{"compound": "GdPtSi", "system": "(110) film, about 7 Å thick", "method": "HSEsol", "DOS within ~0.2 eV of EF [states/eV per atom]": 0.424, "spin polarization near the Fermi level [%]": 13.60, "max. atomic spin moment ms [μB]": 7.150}